Calculated properties

Formula  Symmetry  Case  Method  Remark  Result
La₆Ir₃Au₂  C2/m  (131)-oriented surface, terminated by 3 La over Ir₃Au₂  r2SCAN  -  specific surface energy 0.71 J m-2
Pb₂SmAl₃O₈  Pn3̄m  Pb-on-Sm antisite defect  r2SCAN with HSE06 band edges  The perfect crystal gains by a distortion that a defect or a carrier set off in another calculation, so it is probably unstable at 0 K, and these numbers are for the undistorted form  unpaired electron count excluding 4f shells at charge +1 0.00; unpaired electron count excluding 4f shells at charge 0 1; unpaired electron count excluding 4f shells at charge -1 0.00